Simulation summary

amorphous InGaZnO4 (cooled at 270 K/ps), O atom (bonded to 2 In and 2 Zn at 1.98 to 2.18 Å), defect-free, quenched sample 7; r²SCAN with semicore states (remark: such values missed their lab check; a learned potential made the glass); ¹⁷O quadrupole coupling C_Q (eQV_zz/h) 1.90 MHz
amorphous multicomponent oxide with In, Ga and Zn cations in a mole ratio of 3:1:1, O atom (bonded to 3 In; 3.25 Å from the defect) at interstitial H (charge -1; as H on metal; nearest metals In at 1.8 Å, Ga at 1.8 Å, In at 3.1 Å, Ga at 3.1 Å and In at 3.4 Å); r²SCAN (remark: such values missed their lab check; a learned potential made the glass; usually not the lowest form at this charge); ¹⁷O quadrupole coupling C_Q (eQV_zz/h) 5.59 MHz; EFG tensor asymmetry 0.70
amorphous In-Zn mixed oxide with a molar In-to-Zn ratio of 1:5, O atom (bonded to 1 In and 3 Zn; 3.65 Å from the defect) at interstitial H (charge -1; as a hydroxyl; nearest metals Zn at 2.3 Å, Zn at 2.3 Å, In at 2.5 Å, Zn at 2.6 Å and Zn at 2.6 Å); LAK on r²SCAN geometries (remark: such values missed their lab check; a learned potential made the glass; it may ionize in a larger cell; metals trap two of the electrons, and in HSE06 such forms are almost never as stable as charge +1; includes a lasting rearrangement of the glass); ¹⁷O quadrupole coupling C_Q (eQV_zz/h) -2.39 MHz
amorphous Ga-Zn mixed oxide with a molar Ga-to-Zn ratio of 2:1, O atom (bonded to 2 Ga and 1 Zn; 3.79 Å from the defect) at interstitial H (charge +1; as a hydroxyl; nearest metals Zn at 2.3 Å, Ga at 2.4 Å, Zn at 2.6 Å, Zn at 2.8 Å and Ga at 3.1 Å); HSE06 on r²SCAN geometries (remark: such values missed their lab check; a learned potential made the glass); ¹⁷O quadrupole coupling C_Q (eQV_zz/h) 4.19 MHz
amorphous multicomponent oxide with In, Ga and Zn cations in a mole ratio of 1:1:2, O atom (bonded to 1 In, 1 Ga and 2 Zn; 2.56 Å from the defect) at an O vacancy holding one H (charge -1; as H on metal; the missing O was bonded to 2 In and 2 Zn; nearest metals In at 1.7 Å, Zn at 1.9 Å, Zn at 2.0 Å, Zn at 2.6 Å and Zn at 3.3 Å); HSE06 on r²SCAN geometries (remark: such values missed their lab check; a learned potential made the glass; it may ionize in a larger cell; metals trap two of the electrons, and in HSE06 such forms are almost never as stable as charge +1; includes a lasting rearrangement of the glass); ¹⁷O quadrupole coupling C_Q (eQV_zz/h) 2.27 MHz
amorphous In-Ga oxide (In:Ga = 2:1), O atom (bonded to 1 In and 3 Ga; 3.50 Å from the defect) at interstitial H (charge -1; as a hydroxyl; nearest metals Ga at 2.4 Å, In at 2.6 Å, In at 2.6 Å, Ga at 2.8 Å and In at 2.9 Å); LAK on r²SCAN geometries (remark: such values missed their lab check; a learned potential made the glass; metals trap two of the electrons, and in HSE06 such forms are almost never as stable as charge +1; the sign means little, as η is near 1); ¹⁷O quadrupole coupling C_Q (eQV_zz/h) -1.84 MHz
amorphous multicomponent oxide with In, Ga and Zn cations in a mole ratio of 2:1:1, O atom (bonded to 2 In and 1 Ga at 1.83 to 2.16 Å) (the lower in coupling of 2 such), quenched structure 5, no defects; r²SCAN (remark: such values missed their lab check; a learned potential made the glass); ¹⁷O quadrupole coupling C_Q (eQV_zz/h) 5.05 MHz; EFG tensor asymmetry 0.56
amorphous multicomponent oxide with In, Ga and Zn cations in a mole ratio of 5:1:6, O atom (bonded to 4 In; 3.31 Å from the defect) at an O vacancy holding two H (charge 0; as two H on metals; the missing O was bonded to 1 In and 3 Zn; nearest metals Zn at 1.9 Å, Zn at 1.9 Å, In at 2.1 Å, Zn at 2.2 Å and In at 3.6 Å); r²SCAN (remark: such values missed their lab check; a learned potential made the glass); ¹⁷O quadrupole coupling C_Q (eQV_zz/h) 2.17 MHz; EFG tensor asymmetry 0.33
amorphous multicomponent oxide with In, Ga and Zn cations in a mole ratio of 1:2:1, O atom (bonded to 2 In and 1 Ga; 3.92 Å from the defect) at interstitial H (charge +1; as a hydroxyl; nearest metals Ga at 2.4 Å, Zn at 2.7 Å, In at 2.7 Å, Ga at 2.8 Å and In at 3.0 Å); HSE06 on r²SCAN geometries (remark: such values missed their lab check; a learned potential made the glass); ¹⁷O quadrupole coupling C_Q (eQV_zz/h) 5.46 MHz
amorphous multicomponent oxide with In, Ga and Zn cations in a mole ratio of 2:2:1, O atom (bonded to 3 In and 1 Zn at 1.98 to 2.31 Å), quenched structure 4, no defects; r²SCAN with semicore states (remark: such values missed their lab check; a learned potential made the glass); ¹⁷O quadrupole coupling C_Q (eQV_zz/h) 1.80 MHz
amorphous Ga-Zn mixed oxide with a molar Ga-to-Zn ratio of 5:1, O atom (bonded to 3 Ga; 3.44 Å from the defect) at interstitial H (charge -1; as H on metal; nearest metals Ga at 1.7 Å, Ga at 2.0 Å, Ga at 2.2 Å, Ga at 2.7 Å and Ga at 2.9 Å); HSE06 on r²SCAN geometries (remark: such values missed their lab check; a learned potential made the glass; usually not the lowest form at this charge; the sign means little, as η is near 1); ¹⁷O quadrupole coupling C_Q (eQV_zz/h) 5.69 MHz
non-crystalline Ga2O3, O atom (bonded to 3 Ga; 2.69 Å from the defect) at an O vacancy (charge +2; the missing O was bonded to 4 Ga; nearest metals Ga at 2.1 Å, Ga at 2.2 Å, Ga at 2.3 Å, Ga at 2.4 Å and Ga at 3.3 Å); LAK on r²SCAN geometries (remark: such values missed their lab check; a learned potential made the glass); ¹⁷O quadrupole coupling C_Q (eQV_zz/h) 6.15 MHz